Computed values

* monoclinic zirconium oxide, La on the Zr site adjacent to N on the O site, charge -1, spin 1/2, on the O site with 4 Zr at a mean 2.21 Å, about C1 symmetry, nucleus: Zr with 6 O at 2.06 to 2.26 Å and 1 N at 2.28 Å, 2.28 Å from the atom with the most spin: HSE06 (remark: this charge is never the stable one) quadrupole coupling eQVzz/h of ⁹¹Zr -17.7 MHz, field-gradient asymmetry η 0.78, net spin on the atom (in its Voronoi cell) -0.005 electrons, net s spin on the atom (in its PAW sphere) -0.002 electrons, net p spin on the atom (in its PAW sphere) -0.001 electrons, net d spin on the atom (in its PAW sphere) -0.005 electrons